According to hybrid DFT (HSE06), tetragonal Hf4FeIr3 (I4/mmm) (remark: doubtful) has a formation energy per atom of -0.84 eV atom⁻¹.